Calculated properties

Formula  System  Functional  Al-O distance in the transition state (breaking bond) [Å]  Magnitude of the transition state's imaginary frequency (rigid slab) [cm-1]  Net Bader charge on the adsorbate in the transition state [e]  Zero-point correction to the forward barrier [eV]
reaction Al(C2H5)(acac)* → Al(C2H5)* + acac* on Al/Cu-terminated θ-CuAl2(101)  acac: acetylacetonate  rev-vdW-DF2  2.67  82  -0.52  -0.04